First-principles data

PET-MAD-S 1.6 (machine-learned potential) predicts that Hf₄AuZnN₂ [P6̄m2] has a compression modulus of 148 GPa. r²SCAN+D3(BJ) gives Nb substituting for Pt (next to 3 Se and 3 Te) in Pt5Se6Te4 [P-3m1] (1 in 20) a lattice constant a of 3.861 angstrom, a unit-cell parameter c of 26.19 angstrom, a ⟨d⟩ from the doped site to its 6 NNs of 2.695 angstrom and a per-atom volume change ΔV/V0 of 1.476 %. HSE06+D3(BJ) gives antimony at the tellurium position (site 4 of 4) in HfZr₃Se₄Te₄ [Cm] (dopant: Sb, 6.25%) a DOS within ~0.4 eV of EF of 0.116 states/eV per atom. HSE06 hybrid DFT gives silicon at the antimony position in a sheet of SbSe₂ (site fraction 1/12) a computed energy gap between occupied and unoccupied states of 0.000 eV.